Compound, Space group, Method, Result
BaAl2F8, I4/mmm, r²SCAN, net magnetic moment 0.00 μB/atom
PtP2I2, P21/c, r2SCAN+rVV10, "lowest optical vibration at Γ 41 cm⁻¹; highest vibration at Γ, with the longitudinal shift 498 cm⁻¹"